{"compound": "LaCeBr4 (10-1) surface", "space_group": "P2/m, no. 10", "system": "terminated by a half layer of Br, with a half layer of Ce, a half layer of Br and LaBr2 beneath", "method": "r2SCAN+rVV10", "mean in-plane tensile surface stress [N/m]": -0.3}
{"compound": "TmCuSi (10-10) surface", "space_group": "P6_3/mmc, no. 194", "system": "CuSi-terminated, with 2 Tm beneath", "method": "r²SCAN", "mean in-plane tensile surface stress [N/m]": 1.2}
{"compound": "CaMoSiO5 (100) surface", "space_group": "C2/c, no. 15", "system": "O-terminated, with O and CaMoSiO beneath", "method": "r2SCAN+U", "mean in-plane tensile surface stress [N/m]": 2.5}
{"compound": "Pt2Ge3 (410) surface", "space_group": "Pnma, no. 62", "system": "Ge-terminated, with Pt beneath", "method": "r²SCAN", "mean in-plane tensile surface stress [N/m]": 0.8}
{"compound": "Fe3Pt (111) surface", "space_group": "Fm-3m, no. 225", "system": "terminated by a half layer of Fe, with Fe and Pt beneath", "method": "r²SCAN", "mean in-plane tensile surface stress [N/m]": 1.0}
{"compound": "TaZn2 (10-10) surface", "space_group": "P6_3/mmc, no. 194", "system": "terminated by a half layer of Zn, with 2 Zn and Ta2Zn beneath", "method": "r²SCAN", "mean in-plane tensile surface stress [N/m]": 2.1}
{"compound": "CaNi2Ge2 (103) surface", "space_group": "I4/mmm, no. 139", "system": "Ni-terminated, with Ge beneath", "method": "r²SCAN", "mean in-plane tensile surface stress [N/m]": 0.0}
{"compound": "BeCdGe2P4 (100) surface", "space_group": "I-4, no. 82", "system": "terminated by a half layer of P, with P beneath", "method": "r²SCAN", "mean in-plane tensile surface stress [N/m]": 1.3}
{"compound": "Ba2RhPdIn6", "space_group": "Immm", "system": "(101) surface, ending in half a plane of Pd over 2 In", "method": "r²SCAN", "mean in-plane tensile surface stress [N/m]": 0.2}
{"compound": "Na2PdCl4 (101) surface", "space_group": "P4/ncc, no. 130", "system": "Cl-terminated, with Cl beneath", "method": "r²SCAN", "mean in-plane tensile surface stress [N/m]": 0.1}
{"compound": "LiEu2IrO6 (001) surface", "space_group": "P2_1/c, no. 14", "system": "terminated by a half layer of Eu2O2, with 2 O, LiIr, 2 O, Eu2O2 and 2 O beneath", "method": "r²SCAN", "mean in-plane tensile surface stress [N/m]": 0.9}
{"compound": "Sr4BiO6 (11-20) surface", "space_group": "R-3c, no. 167", "system": "terminated by a half layer of Sr2Bi2, with 2 O beneath", "method": "r²SCAN", "mean in-plane tensile surface stress [N/m]": 1.7}